Ca5Au4Tl (space group P4/mmm, #123)
functional: DFT-r2SCAN
formation energy: -0.76 eV per atom

Ti2RhNiAg2Al2 (space group Fmm2, #42)
functional: PET-OMat-S (machine-learned potential)
formation energy: -0.33 eV per atom

SrNiCuSi (space group R3m, #160)
functional: rSCAN
remark: doubtful: it includes the strain energy of another functional's geometry
formation energy: -0.40 eV per atom

PdV2AsTe (space group P21/m, #11)
functional: DFT-r2SCAN
formation energy: -0.34 eV per atom

SrPt2AlGe (space group P4/nmm, #129)
functional: PET-OMAD-S (machine-learned potential)
formation energy: -0.89 eV per atom

Nb2CO2 (space group R-3m, #166)
functional: RPA@r2SCAN
formation energy: -1.72 eV per atom

SnSiO3 (space group Cmcm, #63)
functional: DFT-r2SCAN
formation energy: -2.04 eV per atom

ScTiO3 (space group Pmn21, #31)
functional: MACE-MPA-0+D3(BJ) (machine-learned potential)
formation energy: -3.33 eV per atom

ZrAuGa (space group P63/mmc, #194)
functional: optB88-vdW
formation energy: -0.58 eV per atom

LiHgPS4 (space group I-4, #82)
functional: DFT-PBEsol
formation energy: -0.52 eV per atom

RbKNaSb (space group P63mc, #186)
functional: DFT-r2SCAN
formation energy: -0.56 eV per atom

MoCr4Zn (space group F-43m, #216)
functional: optPBE-vdW
formation energy: 0.11 eV per atom